DFT results

DFT (r2SCAN) run on cesium lanthanum tantalum oxide CsLaTa2O7 (#123) finished: distance to the next valence band = 0.00 eV
DFT (r2SCAN) run on CuInSnS4 (Imma) finished: distance to the next valence band = 0.00 eV
r2SCAN+rVV10 run on rubidium lithium lanthanum bromide RbLiLaBr5 (#15) finished: distance to the next valence band = 0.00 eV
r2SCAN+rVV10 run on strontium lanthanum copper selenide SrLaCuSe3 (#62) finished: distance to the next valence band = 0.00 eV
DFT (r2SCAN) run on YGe2TaO8 (#119) finished: distance to the next valence band = 0.04 eV
DFT (r2SCAN) run on Zn4SeS3 (#160) finished: distance to the next valence band = 0.00 eV
DFT (r2SCAN) run on Rb4CdSi2O7 (P-1) finished: distance to the next valence band = 0.25 eV
DFT (r2SCAN) run on yttrium silver selenide YAgSe2 (#8) finished: distance to the next valence band = 0.15 eV